Computed values

## FeHoC₂ in Amm2, no. 38
r²SCAN results
free-carrier plasma frequency: 3.05 eV
r.m.s. Fermi speed: 3.37 ×10⁵ m/s
resistivity–mean free path product (ρλ): 18.9 ×10⁻¹⁶ Ω m²
lowest free-carrier plasma energy: 2.33 eV
maximum Drude plasma frequency: 3.66 eV
resistivity × MFP along the best axis: 13.4 ×10⁻¹⁶ Ω m²

## FeEr₂C₄ in Ibam, no. 72
r²SCAN results
free-carrier plasma frequency: 0.43 eV
r.m.s. Fermi speed: 2.03 ×10⁵ m/s
resistivity–mean free path product (ρλ): 579 ×10⁻¹⁶ Ω m²
lowest free-carrier plasma energy: 0.34 eV
maximum Drude plasma frequency: 0.56 eV
resistivity × MFP along the best axis: 365 ×10⁻¹⁶ Ω m²